F occupying the oxygen site in a-InGaZnO₄, O site, original bond lengths 1.89 Å (Ga), 1.95 Å (Zn), 2.12 Å (In) by HISS (remark: a learned potential made the glass; not checked against measurements; one site in one model) -> transition level below conduction band (+1/-1) -1.18 eV